## HfTiCu (space group Fmmm, #69)
a learned potential, on a structure that the potential relaxed and DFT didn't results
equilibrium volume V_0 from ML force field relaxation only (no DFT relaxation): 17.02 Å³ per atom
energy of formation ΔE_f from a machine-learned interatomic potential at the geometry optimized with that potential rather than DFT: 0.006 eV per atom
MLP-predicted formation energy with respect to competing phases for a structure relaxed by the MLP only, without DFT: 119 meV/atom